| crystal | space group | system | lab value | method | E_vac − EF [eV] |
|---|---|---|---|---|---|
| Ir | P63/mmc | (10-11) surface plane, outermost layer Ir, subsurface Ir and Ir | Ir (A1 (fcc), Fm-3m): work function = 5.03 eV (thermionic emission) | r2SCAN meta-GGA | 5.4 |